Task: estimate the HSE06 hybrid DFT result for cubic Sc3AlN4 (space group Pm-3m, no. 221).
Answer: calculated band-gap energy 1.45 eV

Q: What does evGW0@r2SCAN give for B3 beryllium selenide (+2.4% biaxial strain in the (111) plane)?
A: The calculated band-gap energy is 4.05 eV.
In experiments on unstrained BeSe (F-43m), the band gap is 4.2 eV.

Q: What does r2SCAN meta-GGA give for rhombohedral MgHgO2 (space group R-3m, no. 166) (-1.2% uniaxial strain along [0001])?
A: The strain-induced change in total energy is 2.528 meV per atom and the σ (uniaxial, tension positive) is -4.910 GPa.

Task: estimate the GGA-PBEsol result for CaLa2Li3 (space group P4/mmm).
Answer: B0 21 GPa